Simulation summary

Formula	Symmetry	System	Method	Magnetic moment per atom [μB/atom]	lab value
full-Heusler CrCo₂Al	-	+1% isotropic strain within the (001) plane	rSCAN	0.75	unstrained CrCo2Al (Fm-3m): saturation moment per atom = 0.388 μB
cubic MnRh₂Al	Fm3̄m, cubic	-	r2SCAN+SOC	1.09	-